First-principles data

## TaNb3C2As2 in P3m1
r2SCAN results
electrons per atom (filled shells, Ta 5d): 3.9
electrons per atom (filled shells, Nb 4d): 4.1
band centre from the Fermi level (filled shells, Nb 4d): -3.80 eV
electrons per atom (filled shells, C 2p): 3.2
band centre from the Fermi level (filled shells, C 2p): -4.88 eV
electrons per atom (filled shells, As 4s): 1.5

## Mg3RhPd2In3 in P-62m
r2SCAN results
electrons per atom (filled shells, Rh 4d): 8.6
band centre from the Fermi level (filled shells, Rh 4d): -2.32 eV
electrons per atom (filled shells, Pd 4d): 9.5
band centre from the Fermi level (filled shells, Pd 4d): -3.01 eV
electrons per atom (filled shells, In 5s): 1.3
band centre from the Fermi level (filled shells, In 5s): -5.88 eV

## Ni9Al2Sn in P4/mmm
r2SCAN results
electrons per atom (filled shells, Ni 3d): 8.9
band centre from the Fermi level (filled shells, Ni 3d): -1.99 eV
electrons per atom (filled shells, Al 3p): 2.4
band centre from the Fermi level (filled shells, Al 3p): -4.32 eV
electrons per atom (filled shells, Sn 5s): 1.5
band centre from the Fermi level (filled shells, Sn 5s): -8.55 eV

## NaTlIn2Cl4 in P2/m
r²SCAN+rVV10 results
electrons per atom (filled shells, Cl 3p): 5.5
band centre from the valence band top (filled shells, Cl 3p): -3.50 eV

## AgHf2TeO8 in Cmmm
r2SCAN results
electrons per atom (filled shells, Te 5p): 1.2
band centre from the valence band top (filled shells, Te 5p): -6.59 eV
electrons per atom (filled shells, O 2p): 5.0
band centre from the valence band top (filled shells, O 2p): -3.39 eV

## RbCuCrF6 in C2
r²SCAN+U results
electrons per atom (filled shells, F 2p): 5.7
band centre from the valence band top (filled shells, F 2p): -3.80 eV

## Sr2PdSn2O8 in C2/m
r2SCAN results
electrons per atom (filled shells, Pd 4d): 7.8
band centre from the valence band top (filled shells, Pd 4d): -3.22 eV
electrons per atom (filled shells, Sn 5s): 0.7
band centre from the valence band top (filled shells, Sn 5s): -5.99 eV
electrons per atom (filled shells, Sn 5p): 0.9
band centre from the valence band top (filled shells, Sn 5p): -3.50 eV

## Y2Cu4AlSi3 in P-4m2
r2SCAN results
electrons per atom (filled shells, Si 3p): 3.3
band centre from the Fermi level (filled shells, Si 3p): -3.42 eV

## Rh2CuIn in Fm-3m
r2SCAN results
electrons per atom (filled shells, In 5p): 2.1
band centre from the Fermi level (filled shells, In 5p): -3.40 eV

## Y6As3PS2 in C2/m
r2SCAN results
electrons per atom (filled shells, Y 4d): 2.0
electrons per atom (filled shells, As 4s): 1.5
band centre from the Fermi level (filled shells, As 4s): -11.25 eV
electrons per atom (filled shells, As 4p): 4.0
band centre from the Fermi level (filled shells, As 4p): -3.11 eV
electrons per atom (filled shells, P 3p): 4.0

## Li2Au5Cd in I4/mmm
r2SCAN results
electrons per atom (filled shells, Au 5d): 9.8
band centre from the Fermi level (filled shells, Au 5d): -4.55 eV
electrons per atom (filled shells, Cd 4d): 10
band centre from the Fermi level (filled shells, Cd 4d): -9.43 eV

## Ra2Y(BO3)2Cl in P2_1/m
r2SCAN results
electrons per atom (filled shells, Y 4d): 1.2
band centre from the valence band top (filled shells, Y 4d): -3.19 eV
electrons per atom (filled shells, B 2p): 1.1
band centre from the valence band top (filled shells, B 2p): -3.99 eV
electrons per atom (filled shells, O 2p): 5.0
band centre from the valence band top (filled shells, O 2p): -2.36 eV

## CdCl2·2H2O in C2/m
r²SCAN+rVV10 results
electrons per atom (filled shells, Cd 4d): 10
band centre from the valence band top (filled shells, Cd 4d): -6.14 eV
electrons per atom (filled shells, O 2p): 5.1
band centre from the valence band top (filled shells, O 2p): -3.78 eV
electrons per atom (filled shells, H 1s): 0.3
band centre from the valence band top (filled shells, H 1s): -6.77 eV

## LaY4Bi5 in Immm
r²SCAN+rVV10 results
electrons per atom (filled shells, La 5d): 2.0
electrons per atom (filled shells, La 4f): 0.2
band centre from the Fermi level (filled shells, La 4f): -1.42 eV
electrons per atom (filled shells, Y 4d): 1.9
electrons per atom (filled shells, Bi 6s): 1.6
band centre from the Fermi level (filled shells, Bi 6s): -10.70 eV

## In5Ga in Cmmm
r2SCAN results
electrons per atom (filled shells, Ga 4p): 1.7
band centre from the Fermi level (filled shells, Ga 4p): -3.39 eV

## CsVO(SO4)2 in P21/c
r2SCAN results
electrons per atom (filled shells, O 2p): 4.8
band centre from the valence band top (filled shells, O 2p): -2.80 eV

## WFe4Zn in F-43m
r2SCAN results
electrons per atom (filled shells, W 5d): 5.2
band centre from the Fermi level (filled shells, W 5d): -2.99 eV
electrons per atom (filled shells, Fe 3d): 6.8
band centre from the Fermi level (filled shells, Fe 3d): -2.69 eV
electrons per atom (filled shells, Zn 3d): 9.9
band centre from the Fermi level (filled shells, Zn 3d): -7.46 eV

## Ni2MnSi in P4/mmm
r2SCAN results
electrons per atom (filled shells, Ni 3d): 8.8
band centre from the Fermi level (filled shells, Ni 3d): -2.63 eV
electrons per atom (filled shells, Mn 3d): 5.7
band centre from the Fermi level (filled shells, Mn 3d): -3.18 eV
electrons per atom (filled shells, Si 3p): 3.2
band centre from the Fermi level (filled shells, Si 3p): -4.93 eV

## Sc3Cu3Ge2Si in P-62m
r2SCAN results
electrons per atom (filled shells, Sc 3d): 1.9
band centre from the Fermi level (filled shells, Sc 3d): -2.35 eV
electrons per atom (filled shells, Cu 3d): 9.7
band centre from the Fermi level (filled shells, Cu 3d): -3.53 eV
electrons per atom (filled shells, Ge 4s): 1.4
band centre from the Fermi level (filled shells, Ge 4s): -9.21 eV

## Li2PbSnCl8 in P-1
r²SCAN+rVV10 results
electrons per atom (filled shells, Cl 3p): 5.5
band centre from the valence band top (filled shells, Cl 3p): -1.84 eV

## CmPN3 in P21
r2SCAN results
electrons per atom (filled shells, N 2p): 4.1
band centre from the Fermi level (filled shells, N 2p): -3.04 eV

## Rb2U3NbO12 in C2/m
r²SCAN+U results
electrons per atom (filled shells, Nb 4d): 2.4
band centre from the valence band top (filled shells, Nb 4d): -4.50 eV
electrons per atom (filled shells, O 2p): 4.6
band centre from the valence band top (filled shells, O 2p): -2.97 eV

## Pb2ZrF8 in Pnma
r2SCAN results
electrons per atom (filled shells, Pb 6s): 1.9
band centre from the valence band top (filled shells, Pb 6s): -3.89 eV
electrons per atom (filled shells, Pb 6p): 0.6
band centre from the valence band top (filled shells, Pb 6p): -2.90 eV
electrons per atom (filled shells, Zr 4d): 1.5
band centre from the valence band top (filled shells, Zr 4d): -3.45 eV

## NiRuIrPt in P4mm
r2SCAN results
electrons per atom (filled shells, Pt 5d): 8.9
band centre from the Fermi level (filled shells, Pt 5d): -3.95 eV